Computed values

Co2Sn3S3 in R-3; DFT-r2SCAN; ρ_calc: 6.29 g/cm3; energy above the convex hull of competing phases: -15 meV per atom; cohesive energy: 3.91 eV per atom
P42/mnm TaO2(110) on I4/mcm BaTe2(100); r²SCAN+rVV10; smallest cross-interface atomic separation: 2.65 Å; dipole-induced potential shift at the interface: -0.171 eV
film of cobalt (0001) on antifluorite-type lithium oxide (110); r²SCAN+rVV10 (remark: this method failed a lab check: a work of adhesion's change between two substrates); ideal work of separation: 1.21 J m-2; min(W_sep, 2γ_metal): 1.21 J m-2; contact angle (CA): 122 °
1L MoSi2N4/tantalum diselenide; r²SCAN+rVV10; unrelaxed work of separation W_sep: 0.304 J m-2; interlayer spacing at the contact: 3.36 Å; contact work function: 5.61 eV; sheet-induced vacuum level shift: -0.240 eV
Al0.8125Ga0.1875P/In0.125Al0.875P on GaP(110); HSE06 + spin-orbit coupling; ΔE_c (second layer relative to the first layer): -0.109 eV; ΔE_v (first layer relative to the second layer): -0.0735 eV; calculated bandgap of the first layer: 2.20 eV; calculated bandgap of the second layer: 2.01 eV
Ba2Nb5O9 (001) on disilicon dinitride oxide (010); r²SCAN+rVV10 with HSE06 band edges (remark: this method failed a lab check: a barrier's change between two metals on one substrate); electron barrier height: 4.14 eV; hole barrier height: 2.51 eV
niobium monoxide in Pm-3m, no. 221; DFT-r2SCAN; ΔE_f: -2.22 eV per atom; vs lab value: formation enthalpy = -2.12 eV/atom (298 K)
zinc telluride (110) covered by scandium aluminate (001); r²SCAN+rVV10; ideal work of separation: 0.619 J m-2; smallest cross-interface atomic separation: 1.96 Å; dipole-induced potential shift at the interface: -0.533 eV